When V5Ru2Rh (space group I4/mmm) is calculated with DFT-r2SCAN, the field gradient Vzz (Ru) is -8.73 ×10²¹ V/m², the field gradient's asymmetry (Ru) is 0.45, the quadrupole coupling size (Ru) is 97.1 MHz, the highest NQR line (Ru) is 28.1 MHz, the field gradient Vzz (Rh) is -6.84 ×10²¹ V/m² and the field gradient's asymmetry (Rh) is 0.00.
When ScSnH (space group P-6m2, #187) is calculated with DFT-r2SCAN, the field gradient Vzz (H) is -0.75 ×10²¹ V/m², the field gradient's asymmetry (H) is 0.00, the quadrupole coupling size (H) is 0.052 MHz and the highest NQR line (H) is 0.039 MHz.
When C₁₃H₉ClO₄ (space group P2₁, #4) is calculated with r²SCAN+rVV10, the field gradient Vzz (Cl) is 36.3 ×10²¹ V/m², the field gradient's asymmetry (Cl) is 0.12, the quadrupole coupling size (Cl) is 71.7 MHz and the highest NQR line (Cl) is 36.0 MHz.
We ran DFT-r2SCAN on double perovskite NaLaMgTeO₆ and found that its field gradient Vzz (Na) is -0.67 ×10²¹ V/m², its field gradient's asymmetry (Na) is 0.60, its quadrupole coupling size (Na) is 1.70 MHz, its highest NQR line (Na) is 0.897 MHz, its field gradient Vzz (La) is -8.20 ×10²¹ V/m² and its field gradient's asymmetry (La) is 0.11.